[transition-state theory on rev-vdW-DF2//r2SCAN+rVV10] OH-terminated amorphous Al₂O₃ (7.2 OH nm⁻²), reaction O-H* + MoCl5 → O-MoCl4* + HCl at a full inhibitor layer of methanethiol (bound by MeSH + OH* → CH3S* + H2O; 4.5 per nm²), at a gas pressure of 10 Pa, in a 1.11 nm² simulation cell (remark: not checked against measurements; one patch of a glass that a learned potential made; the slab has a lower form; with estimated vibrations): log10 of the net rate per site in s⁻¹, ignoring competing reactions (250 °C) = -9.5, log10 of the net rate per site in s⁻¹, ignoring competing reactions (400 °C) = -7.9, log10 of the net rate per site in s⁻¹, ignoring competing reactions (550 °C) = -6.9
[r2SCAN on r2SCAN+rVV10 geometries] Ru(0001) with one fcc-bound H atom per top-layer Ru atom, Ru atom (bonded to 4 O) of intact adsorbed RuO4, θ = 0.99 nm⁻² (remark: at best metastable, as a reacted form is lower): Bader charge of Ru (ground state) = 2.01 e, Bader charge of Ru (with the core hole, counting its charge) = 1.51 e, adsorbate's gain of Bader electrons with the core hole (which overstates the charge transfer) = 1.10
[ωB97X-D3(BJ)] gas-phase ligand exchange between SiHCl₃ and AlI₃ to form SiHCl₂I and AlClI₂: Si-I distance (new bond in the first product) = 2.40 Å, Si-I Mayer bond order (new bond in the first product) = 1.21, Hirshfeld charge on the Si in the first product = 0.30 e
[r2SCAN+rVV10] (110) surface of molybdenum with a 2×1 superstructure of oxygen in threefold hollows at half-monolayer coverage, surface Mo atom (bonded to O and 10 Mo, and to C of the adsorbate; 1.0 Å below the adsorbate-free surface's top heavy atom; one of 2 alike) beside reacted W(CO)6 (split into C5O5W (on Mo and O) and CO (on Mo)), θ = 0.89 nm⁻² (remark: other products may be lower): bond length Mo-O = 2.10 Å, shortest bond length Mo-Mo = 2.65 Å, longest bond length Mo-Mo = 3.30 Å, bond length Mo-C (to the adsorbate) = 2.00 Å
[r2SCAN (VASP)] Ge in No. 227, interstitial gold atom at an extrinsic-type stacking fault lying in the (111) plane, +1 charge state, referenced to its preferred site in the bulk (remark: not checked against measurements; the reference site may not be converged): site energy (0.0 Å from the fault's middle, beside 6 Ge, the lower of its 2 distinct values) = -0.071 eV, site energy (0.0 Å from the fault's middle, beside 6 Ge, the higher of its 2 distinct values) = -0.066 eV, site energy (1.7 Å from the fault's middle, beside 6 Ge) = -0.129 eV, site energy (3.3 Å from the fault's middle, beside 6 Ge, the lower of its 2 distinct values) = -0.024 eV, site energy (3.3 Å from the fault's middle, beside 6 Ge, the higher of its 2 distinct values) = 0.049 eV, site energy (4.9 Å from the fault's middle, beside 6 Ge) = -0.118 eV
[r2SCAN-D4//ωB97X-D3(BJ)] gaseous YCl2(NEtMe), name: dichloro(ethylmethylamido)yttrium (remark: not checked against measurements): vertical ionization energy = 8.24 eV, adiabatic ionization energy (the cation is rearranged) = 7.49 eV, vertical electron affinity = 0.98 eV, adiabatic electron affinity = 1.08 eV, anion vertical detachment energy = 1.23 eV
[ωB97X-D3(BJ)] gaseous BMe2(SiCl3)⁺, doublet, cation of: dimethyl(trichlorosilyl)borane: zero-point energy = 2.231 eV
[ωB97M-V/SMD//B3LYP-D4 with 12 explicit outer waters] aqueous [Fe(C₄H₄O₆)(H₂O)₃] complex, octahedral, quintet, ligand bound by 1 alcohol OH and 2 carboxyl O, protonated at alcohol O and coordinated alcohol O; ligand, in any protonation state: L-tartrate: total intrinsic atomic orbital charge on the outer waters = 0.18 e
[transition-state theory on optB88-vdW//r2SCAN+rVV10] a-MoO₃ surface (4.1 OH nm⁻²) representing the native oxide of molybdenum, reaction [C6H5N]H* + Hf(NMe2)4 → [C6H5N]Hf(NMe2)3* + HNMe2 (Hf(NMe2)4 = tetrakis(dimethylamido)hafnium) at a full inhibitor layer of aniline (bound by aniline + OH* → C6H6N* + H2O; 2.7 per nm²), less one molecule per cell,, at a gas pressure of 10 Pa, in a 1.46 nm² simulation cell (remark: not checked against measurements; a higher saddle may lie on the way; a structure isn't fully relaxed; from a constrained structure, not a true saddle; its electronic state is in doubt; one patch of a glass that a learned potential made; with estimated vibrations): log10 of the rate constant of the reaction from the adsorbed state in s⁻¹ (250 °C) = 1.8
[scalar-relativistic r2SCAN] Co–Ta pair (neutral atoms, isolated), lowest electronic state obtained, classical binary collision, repulsive part of the potential only, energy in the centre-of-mass frame (remark: not checked against measurements): momentum-transfer cross section (at 100 eV) = 3.85 Å², momentum-transfer cross section (at 300 eV) = 2.58 Å², momentum-transfer cross section (at 1000 eV) = 1.53 Å², momentum-transfer cross section (at 3000 eV) = 0.859 Å²
[harmonic transition-state theory on RPBE//rev-vdW-DF2] loss of one H atom from adsorbed HN(CH₃)₂ to the surface, forming N(CH₃)₂* and H*, on Si-terminated NbSi₂(101̄2): log10 of the forward rate constant in s⁻¹ (200 °C) = 3.4, log10 of the forward rate constant in s⁻¹ (300 °C) = 5.0, log10 of the forward rate constant in s⁻¹ (400 °C) = 6.2, log10 of the backward rate constant in s⁻¹ (300 °C, per site at unit coverages) = 2.5, log10 of the reaction probability per collision from the gas (300 °C) = -8.4
[HSE06 hybrid DFT] cubic Y2O3 in Ia-3, interstitial Cu (remark: a lower state may be missing; the carriers may be the host's own; less sure for a partly filled d or f shell; the host's gap may be too narrow; this method missed its lab check): transition level above valence band (+2/+1) = 1.34 eV, transition level below conduction band (+2/+1) = 4.32 eV
[LAK] face-centered cubic Pb, r2SCAN-relaxed structure: ballistic conductance per area (across the (001) plane) = 0.950 ×10¹⁵ S/m², ballistic conductance per area (across the (110) plane) = 0.860 ×10¹⁵ S/m², ballistic conductance per area (across the (111) plane) = 0.907 ×10¹⁵ S/m²
[r2SCAN meta-GGA] wurtzite AlN with Y on 16.7% of the cation sites, (0001) film at +1% biaxial strain, one quasi-random Al40Y8N48 cell, single domain (remark: not checked against measurements): elastic constant C11 = 305 GPa, elastic constant C12 = 127 GPa, elastic constant C13 = 113 GPa, elastic constant C33 = 274 GPa, elastic constant C44 = 102 GPa
[rev-vdW-DF2] substitutional S at the Al site 2.2 Å below the Al/Ir-terminated IrAl(110) surface: height of S above the clean surface's top atoms = -1.86 Å, displacement of S from the lattice site = 0.45 Å, distance from S to the nearest Ir = 2.28 Å, Bader charge of S = -0.22 e, largest displacement of a host atom = 0.19 Å
[r2SCAN meta-GGA] rock-salt TiC in No. 225, point defect Re_Ti (remark: not checked against measurements): isotropic principal value of the elastic dipole (positive if it expands the crystal) = -2.8 eV
[ωB97X-D3(BJ)] the gas-phase abstraction Ru(PhEt)(chd) + H → Ru(cyclo[C(CH2CH2)CHCHCHCHCH])(chd) + H2, PhEt: ethylbenzene, chd: 1,3-cyclohexadiene: reaction entropy at 298 K and 1 bar = 21.0 J/(mol K), zero-point contribution to the reaction enthalpy = -12.7 kJ/mol
[r2SCAN meta-GGA] low-density a-InGaZnO₄ (4.75 g/cm³) with interstitial O, charge -2, as an oxide ion, with O bonded to Zn at 2.01 Å, In at 2.16 Å, Zn at 2.17 Å, In at 2.26 Å (remark: a learned potential made the glass): highest harmonic wavenumber of the defect's atoms, with the host held = 529 cm-1, Bader charge of that O = -1.28 e
[HSE06 hybrid DFT] HfZrO₄ in No. 7, V_O-V_O complex, ordered alloy, lowest-energy configuration for each charge state (remark: its two charges lie on unlike sites or axes; not checked against measurements): transition level above valence band (+2/+1) = 3.84 eV, pressure coefficient of the transition level's height above the valence band (+2/+1) = -6 meV/GPa, pressure coefficient of the transition level's depth below the conduction band (+2/+1) = 17 meV/GPa
[r2SCAN on r2SCAN+rVV10 geometries] clean hexagonal La₂O₃(0001), Hf atom (in Cl3Hf; bonded to 3 Cl, and to 2 O of the surface) of the adsorbed product of the step HfCl4 → HfCl3* + Cl*, θ = 0.83 nm⁻² (remark: the product may have lower forms): Bader charge of Hf (ground state) = 2.41 e
[r2SCAN meta-GGA] amorphous In-Ga-Zn oxide (In:Ga:Zn = 4:2:3), O atom (bonded to 2 In and 1 Zn; 3.22 Å from the defect) at an O vacancy (charge 0; the missing O was bonded to 1 In, 1 Ga and 1 Zn; nearest metals In at 1.4 Å, Zn at 1.9 Å, Zn at 2.7 Å, Ga at 3.1 Å and In at 3.4 Å) (remark: such values missed their lab check; a learned potential made the glass): quadrupole coupling C_Q of ¹⁷O = -3.00 MHz, field-gradient asymmetry η = 0.58
[DFT (PBEsol)] Hf/C co-doped Al₀.₇₅Sc₀.₂₅N (8.33% Hf on metal sites, 8.33% C on anion sites) constrained to the flat-layered hexagonal geometry, unstressed, disorder represented by a single Al₃₂Sc₁₂Hf₄C₄N₄₄ quasirandom cell (remark: not checked against measurements): energy relative to the wurtzite phase = 63.0 meV per formula unit
[r2SCAN+rVV10] single strontium adatom on suspended monolayer PtS₂ (1T polytype) without defects, transition state for permeation through the layer: deformation energy of the sheet = 7.47 eV
[r2SCAN+rVV10] atomic O adsorbed on α-quartz SiO2(0001) with 9.7 F per nm², θ = 0.70 nm⁻² (remark: a bond of the surface opens): deformation energy of the surface = 3.86 eV, interaction energy of the deformed adsorbate and surface = -4.88 eV, nonlocal dispersion term of the adsorption energy = -0.08 eV, zero-point energy change on adsorption = 0.10 eV, highest harmonic wavenumber of the adsorbate = 973 cm-1
[r2SCAN ΔSCF on r2SCAN+rVV10 geometries] clean Rh(111), Br atom (bonded to H, and to Rh of the surface) of intact adsorbed HBr, θ = 1.01 nm⁻² (remark: not checked against measurements; at best metastable, as a reacted form is lower): core-level Br 3d5/2 binding-energy shift (relative to Br bonded to H in gaseous HBr, after adding the adsorbate-free surface's work function) = -1.67 eV, initial-state part of the Br 3d5/2 shift (relative to Br bonded to H in gaseous HBr, after adding the adsorbate-free surface's work function) = 1.84 eV, final-state (screening) part of the Br 3d5/2 shift (relative to Br bonded to H in gaseous HBr, after adding the adsorbate-free surface's work function) = -3.51 eV
[r2SCAN+rVV10] (2×1)-reconstructed Si(100) carrying one H on every dimer atom, etch step F2(g) → F (on a further Si) + F (on the site's own Si and its neighbour Si), with the surface's Si-Si parted (the first reaction of F2 near the Si-H end group's bond of (*Si)2(*SiH)SiH), surface area of 1.18 nm² per cell (remark: not checked against measurements): reaction energy (from the separated reactants to the product) = -5.95 eV
[RPBE on rescaled r2SCAN geometries] RuAl in No. 221, unsupported 2.95-nm-thick nanosheet with (110) faces, made, thickness: 14 atomic layers, top-side adsorbate: ordered H at 7.9 atoms/nm², temperature: 300 K, transport direction: [001] (remark: not checked against measurements; a slightly lower magnetic state may exist; for the clean film: functionals differ widely on its moments): ratio to the clean film's ballistic conductance (along the same crystal direction) = 0.948
[r2SCAN+rVV10] sp²-bonded amorphous BN, one Kr atom, passing through a ring of 9 B and 9 N at one periodic cell's bottleneck, centred 2.07 Å from the nearest atom of the undisturbed structure, closest contact 2.60 Å between Kr of the gas and N of the glass (remark: the glass is a bond-switching model; bonds of the glass change): length of the hop over the barrier = 5.9 Å, largest net move of an atom of the glass in the hop over the barrier = 0.4 Å, barrier of that single hop from its shallower side (at coarser settings) = 1.20 eV, barrier of that single hop from its deeper side (at coarser settings) = 1.81 eV
[transition-state theory with Eckart tunneling on PW6B95-D3(BJ)//ωB97X-D3(BJ)] gas-phase abstraction Ir(MeCp)(cod) + OH → Ir(cyclo[C(CH2)CHCHCHCH])(cod) + H2O, cod: 1,5-cyclooctadiene (remark: not checked against measurements; overstated, as the saddle lies below the reactants): log10 of the rate constant in cm³ molecule⁻¹ s⁻¹ (100 °C, high-pressure limit) = -10.5, log10 of the rate constant in cm³ molecule⁻¹ s⁻¹ (200 °C, high-pressure limit) = -11.2, log10 of the rate constant in cm³ molecule⁻¹ s⁻¹ (300 °C, high-pressure limit) = -11.6, log10 of the rate constant in cm³ molecule⁻¹ s⁻¹ (400 °C, high-pressure limit) = -11.8
[r2SCAN-D4//ωB97X-D3(BJ)] gaseous OsCl, name: osmium monochloride: electronic energy of the sextet relative to the quartet = 0.21 eV
[r2SCAN meta-GGA] fcc Cu Σ9 (114)[11̄0] symmetrical tilt grain boundary with Ti impurity, 1 solute atom per 1.08 nm² (remark: this method missed its lab check): segregation energy from a substitutional site in bulk Cu (negative if bound) (most stable site) = -0.42 eV
[r2SCAN+rVV10//rev-vdW-DF2] splitting of surface-bound Si₃H₈ into adsorbed SiH₃SiHSiH₃ and one hydrogen adatom on the silicon-terminated (112) face of tetragonal MoSi₂ precovered with 12.1 oxygen atoms per square nanometer, in-plane cell area 1.24 nm² (remark: the same calculation in rev-vdW-DF2 missed its lab check on clean surfaces' barriers; the layer has a lower arrangement that the search missed; the surface itself rearranges; may include a further rebuilding of the surface; it binds differently on the clean surface): energy of the transition state less that on the clean surface, both relative to the gas = 0.60 eV